With r2SCAN meta-GGA, we obtain for triclinic TiTaSbO₆ (P1̄) a gap slope with pressure of 12.1 meV/GPa, a computed gap slope with log volume of -1.39 eV, a computed least direct gap slope with log volume of -1.77 eV and a hydrostatic bulk modulus of 115 GPa.
Calculations on orthorhombic Sc₄CuC₂ (Cmcm) with r2SCAN meta-GGA (remark: metallic, and in good metals electrons carry most of the heat) yield a bulk over shear modulus of 2.05, a longitudinal sound speed of 6.72 km/s, a transverse sound speed of 3.65 km/s, a mean sound speed of 4.07 km/s, a Debye temperature of 481 K and a minimum lattice thermal conductivity of 1.2 W/(m K).
Calculations on orthorhombic Ta₆W₅Ga (Immm) with r2SCAN meta-GGA yield a states at Fermi level with spin-orbit coupling of 0.63 per eV per atom.
Calculations on monoclinic Ca₂ErPaSb₄ (P2/m) with r²SCAN+rVV10 yield a volume of 30.6 Å³ per atom.
Calculations on monoclinic Tl₃YNp₂Te₆ (C2/m) with r²SCAN+rVV10 yield a hole mass (along b) of 0.27 m_e, a hole mass (at 7° from [101]) of 0.29 m_e and a hole mass (at 2° from [10−1]) of 1.0 m_e.
Calculations on monoclinic ordered Rb₁.₅K₀.₅NpTe₃ (C2/m) with r²SCAN+rVV10 yield a hole mass (along b) of 0.55 m_e and a hole mass (along c) of 3.9 m_e.
Calculations on orthorhombic WB₂ (Pmmn) with r2SCAN meta-GGA yield a plasma frequency of 4.50 eV, a rms Fermi velocity of 7.38 ×10⁵ m/s, a resistivity times mean free path of 18.9 ×10⁻¹⁶ Ω m², a lowest plasma frequency of 4.04 eV, a highest plasma frequency of 4.99 eV and a resistivity times mean free path along best axis of 15.1 ×10⁻¹⁶ Ω m².
With r²SCAN+rVV10, we obtain for monoclinic US₂Cl₂ (C2/m) a mean Bader charge (U) of 2.21 e, a mean Bader charge (S) of -0.46 e and a mean Bader charge (Cl) of -0.65 e.